Computed values

NiPt₂CoFe₄ (P4mm, no. 99) / PBEsol / shear sound speed (polycrystalline) 2.806 km s⁻¹ / elastic-constant Debye temperature TD 405.8 K
SnIn₂SiO₆ (P31m, no. 157) / MACE-MPA-0 (machine-learned potential) / shear sound speed (polycrystalline) 2.511 km s⁻¹ / elastic-constant Debye temperature TD 328.7 K
Bi₂Ga₂Pt₄Zr₃Hf (C2, no. 5) / PET-OMAD-S (machine-learned potential) / shear sound speed (polycrystalline) 2.238 km s⁻¹ / elastic-constant Debye temperature TD 270.6 K
RhLiNaKH₆ (F4̄3m, no. 216) / PBEsol / shear sound speed (polycrystalline) 2.971 km s⁻¹ / elastic-constant Debye temperature TD 447.4 K
NiCoTiZrGe₂ (Pm, no. 6) / PET-OMat-S (machine-learned potential) / shear sound speed (polycrystalline) 3.162 km s⁻¹ / elastic-constant Debye temperature TD 427.1 K
Co₇Mn₃ (P4/mmm, no. 123) / PBEsol (remark: not the ground state; doubtful) / shear sound speed (polycrystalline) 3.975 km s⁻¹ / elastic-constant Debye temperature TD 606.8 K
Ag₃KRb₂C₆ (C2/m, no. 12) / MACE-MPA-0 (machine-learned potential) / shear sound speed (polycrystalline) 2.257 km s⁻¹ / elastic-constant Debye temperature TD 251.9 K
Cr₃Mn₂Ta (Amm2, no. 38) / PET-OMat-S (machine-learned potential) / shear sound speed (polycrystalline) 3.206 km s⁻¹ / elastic-constant Debye temperature TD 459.2 K
Ba2SrCaSeS3 (Pm) / PET-MAD-S 1.6 (machine-learned potential) / shear sound speed (polycrystalline) 2.743 km s⁻¹ / elastic-constant Debye temperature TD 291.9 K
Sn₄Cu₄PdNi₇ (Pmmm, no. 47) / MACE-MPA-0 (machine-learned potential) / shear sound speed (polycrystalline) 2.486 km s⁻¹ / elastic-constant Debye temperature TD 346.7 K
Sr₂Ba₂Se₃Te (Pmmm, no. 47) / r2SCAN / shear sound speed (polycrystalline) 2.247 km s⁻¹ / elastic-constant Debye temperature TD 225.0 K
Ga₈Cd₂P₈SeS (Pm, no. 6) / SevenNet-l3i5+D3(BJ) (machine-learned potential) / shear sound speed (polycrystalline) 2.641 km s⁻¹ / elastic-constant Debye temperature TD 317.5 K
Au₂Pd₂Ti₃Zr₅ (Imm2, no. 44) / PET-OMat-S (machine-learned potential) / shear sound speed (polycrystalline) 1.924 km s⁻¹ / elastic-constant Debye temperature TD 240.8 K
HfTi3Ir2Al16 (I4mm) / PET-OMat-S (machine-learned potential) / shear sound speed (polycrystalline) 3.361 km s⁻¹ / elastic-constant Debye temperature TD 437.7 K
Ga₆Hg₂CdHf₃ (C2/m, no. 12) / MACE-MPA-0 (machine-learned potential) / shear sound speed (polycrystalline) 1.922 km s⁻¹ / elastic-constant Debye temperature TD 242.6 K
InGa3P2Sb2 (C2) / r2SCAN / shear sound speed (polycrystalline) 2.776 km s⁻¹ / elastic-constant Debye temperature TD 311.6 K
Ga₃AlPt₂Sr₂Si₂ (C2, no. 5) / PET-OMat-S (machine-learned potential) / shear sound speed (polycrystalline) 2.240 km s⁻¹ / elastic-constant Debye temperature TD 273.9 K
Co₂Ir (P6̄m2, no. 187) / PBEsol (remark: not the ground state) / shear sound speed (polycrystalline) 3.071 km s⁻¹ / elastic-constant Debye temperature TD 446.1 K
Ca₃Ba₃AsP₅ (R3, no. 146) / MACE-MPA-0 (machine-learned potential) / shear sound speed (polycrystalline) 2.694 km s⁻¹ / elastic-constant Debye temperature TD 289.6 K
Hg₂CuRh₃Mg₁₅ (C2/m, no. 12) / PET-OMAD-S (machine-learned potential) / shear sound speed (polycrystalline) 2.296 km s⁻¹ / elastic-constant Debye temperature TD 283.9 K
Rh₄ScY₃Te₄ (P4̄3m, no. 215) / MACE-MPA-0+D3(BJ) (machine-learned potential) / shear sound speed (polycrystalline) 2.404 km s⁻¹ / elastic-constant Debye temperature TD 287.3 K
GaAl₃NPAs₂ (Cm, no. 8) / GFN1-xTB (tight binding) / shear sound speed (polycrystalline) 3.026 km s⁻¹ / elastic-constant Debye temperature TD 376.7 K
Sc4Ir2CuAgAl8 (Cm) / SevenNet-l3i5 (machine-learned potential) / shear sound speed (polycrystalline) 2.257 km s⁻¹ / elastic-constant Debye temperature TD 293.3 K
Ca2La2InSnGe4 (P2/m) / SevenNet-l3i5 (machine-learned potential) / shear sound speed (polycrystalline) 1.856 km s⁻¹ / elastic-constant Debye temperature TD 210.2 K
Zn₂Ni₃Co₅Ti₆ (Pm, no. 6) / MACE-MPA-0 (machine-learned potential) / shear sound speed (polycrystalline) 2.589 km s⁻¹ / elastic-constant Debye temperature TD 369.7 K
ScBiS3 (P21/m) / PBEsol / shear sound speed (polycrystalline) 1.932 km s⁻¹ / elastic-constant Debye temperature TD 219.8 K
B₄PAsBiSb (Pm, no. 6) / PET-OMAD-S (machine-learned potential) / shear sound speed (polycrystalline) 3.392 km s⁻¹ / elastic-constant Debye temperature TD 447.8 K
Al₃Pt₃Zr₂Hf (Amm2, no. 38) / PET-MAD-S 1.6 (machine-learned potential) (remark: doubtful: it relaxed to a cell whose proportions differ from the given one's by over 8%) / shear sound speed (polycrystalline) 2.227 km s⁻¹ / elastic-constant Debye temperature TD 286.0 K
RuCuNiPt (Imm2, no. 44) / PBEsol / shear sound speed (polycrystalline) 2.527 km s⁻¹ / elastic-constant Debye temperature TD 362.7 K
NbMo3Ir6Co6 (Imm2) / PET-OMat-S (machine-learned potential) / shear sound speed (polycrystalline) 3.114 km s⁻¹ / elastic-constant Debye temperature TD 434.1 K
SnHfS₄ (Imma, no. 74) / PET-MAD-S 1.6 (machine-learned potential) / shear sound speed (polycrystalline) 2.350 km s⁻¹ / elastic-constant Debye temperature TD 271.1 K
Hg₂Fr₈AsP₃ (Pm, no. 6) / PET-MAD-S 1.6 (machine-learned potential) / shear sound speed (polycrystalline) 1.043 km s⁻¹ / elastic-constant Debye temperature TD 97.10 K